Ni(CH3C(O)CC(CH3)O)(acac) adsorbed on Al/Ni-terminated NiAl(110), acac: acetylacetonate | rev-vdW-DF2 | longest intra-adsorbate C-O bond length: 1.32 Å | Ni–C bond distance in the adsorbate: 2.05 Å
Ru(C2H4)Cp(CO)2 adsorbed on Ru(10-11) | rev-vdW-DF2 (remark: a ligand is bound by another atom than usual; some starts fell apart, so it may be short-lived) | longest intra-adsorbate C-O bond length: 1.25 Å
Rh(CH3C(O)CHC(CH2)O)(acac) adsorbed on Si-terminated MnP-type RhSi(011) (axes b < a < c), acac: acetylacetonate | rev-vdW-DF2 | longest intra-adsorbate C-O bond length: 1.34 Å
Al(acac)I2 adsorbed on Al-terminated θ-CuAl2(001), acac: acetylacetonate | rev-vdW-DF2 (remark: an adsorbate has partly split) | longest intra-adsorbate C-O bond length: 1.49 Å | longest intra-adsorbate Al-I bond length: 3.20 Å
MoO2(acac)2 adsorbed on Mo(110), acac: acetylacetonate | rev-vdW-DF2 (remark: some starts fell apart, so it may be short-lived) | longest intra-adsorbate C-O bond length: 1.41 Å | C–H bond distance in the adsorbate: 1.15 Å